When BeS (P42/mnm) is calculated with SevenNet-l3i5 (machine-learned potential), the atomic volume is 15.1 A^3/atom.

We ran DFT (LDA) on Ga4AlAs5 (I-4) and found that its atomic volume is 22.2 A^3/atom.